Q: What does optB86b-vdW give for Nb3Mn5Co3Zn (space group P3m1)?
A: The D(E) averaged from about 0.4 eV below to about 0.4 eV above E_F is 1.294 states/eV per atom, the electron spin polarization in an energy window around E_F is -5.47 % and the highest spin magnetic moment among all atomic sites is 1.478 μ_B.

Task: estimate the PBEsol result for CrPt5 (space group Pm).
Answer: D(E) averaged from about 0.4 eV below to about 0.4 eV above E_F 1.268 states/eV per atom and highest spin magnetic moment among all atomic sites 2.449 μ_B

Q: What does PBEsol give for MnFeCo3Ni3 (space group Cccm)?
A: The D(E) averaged from about 0.4 eV below to about 0.4 eV above E_F is 1.249 states/eV per atom, the electron spin polarization in an energy window around E_F is -4.10 % and the highest spin magnetic moment among all atomic sites is 2.640 μ_B.

Task: estimate the r²SCAN result for Fe7Pt2Ni5 (space group P4/mmm).
Answer: D(E) averaged from about 0.4 eV below to about 0.4 eV above E_F 0.649 states/eV per atom, electron spin polarization in an energy window around E_F -54.49 % and highest spin magnetic moment among all atomic sites 2.989 μ_B

Task: estimate the r²SCAN result for MnCo2Al3 (space group I4/mmm) (remark: doubtful).
Answer: D(E) averaged from about 0.4 eV below to about 0.4 eV above E_F 0.437 states/eV per atom, electron spin polarization in an energy window around E_F -30.79 % and highest spin magnetic moment among all atomic sites 2.839 μ_B

Q: What does HSE03 give for HfMn2Zn3 (space group P4/mmm)?
A: The D(E) averaged from about 0.4 eV below to about 0.4 eV above E_F is 0.420 states/eV per atom and the highest spin magnetic moment among all atomic sites is 4.410 μ_B.

Task: estimate the r2SCAN+rVV10 result for Fe4O5 (space group Cmcm) (remark: not the ground state).
Answer: D(E) averaged from about 0.4 eV below to about 0.4 eV above E_F 0.371 states/eV per atom, electron spin polarization in an energy window around E_F -99.71 % and highest spin magnetic moment among all atomic sites 3.906 μ_B

Q: What does r2SCAN+SOC give for Mg2Pt9Au (space group P4/mmm)?
A: The D(E) averaged from about 0.4 eV below to about 0.4 eV above E_F is 0.743 states/eV per atom.

Q: What does r²SCAN give for Ta2Co3NiSi6 (space group R3m) (under 9 GPa)?
A: The D(E) averaged from about 0.4 eV below to about 0.4 eV above E_F is 0.321 states/eV per atom.

Q: What does HSE12 give for TaPtSi (space group Pnma) ((001)-plane biaxial strain: +0.75%)?
A: The D(E) averaged from about 0.4 eV below to about 0.4 eV above E_F is 0.350 states/eV per atom, the energy difference ΔE with respect to the unstrained lattice is 1.716 meV/atom and the ⟨σ_∥⟩ (tension positive) is 2.638 GPa.

Q: What does TPSS give for Pd2SbTe3 (space group P-3m1)?
A: The D(E) averaged from about 0.4 eV below to about 0.4 eV above E_F is 0.483 states/eV per atom.

Q: What does HSE06 give for FeCoMn4 (space group P21/m) (fixed FeCoNi4 cell)?
A: The D(E) averaged from about 0.4 eV below to about 0.4 eV above E_F is 0.293 states/eV per atom, the electron spin polarization in an energy window around E_F is -27.71 % and the highest spin magnetic moment among all atomic sites is 3.663 μ_B.

Task: estimate the PBEsol result for BaLa5S8 (space group I-4).
Answer: D(E) averaged from about 0.4 eV below to about 0.4 eV above E_F 0.575 states/eV per atom, Voigt–Reuss–Hill shear modulus 38.73 GPa, Hill-averaged Young's modulus 99.55 GPa, elastic constant C11 136.6 GPa, elastic constant C12 47.84 GPa and elastic constant C13 45.60 GPa

Q: What does mBEEF give for Ti2TaNbCo4Al4 (space group Cm) (+3% biaxial strain in the (001) plane)?
A: The D(E) averaged from about 0.4 eV below to about 0.4 eV above E_F is 0.754 states/eV per atom.

Task: estimate the HSE06 result for IrCuO4 (space group I41md).
Answer: D(E) averaged from about 0.4 eV below to about 0.4 eV above E_F 0.222 states/eV per atom

Task: estimate the r2SCAN-L result for ScNb2O6 (space group P21).
Answer: D(E) averaged from about 0.4 eV below to about 0.4 eV above E_F 0.402 states/eV per atom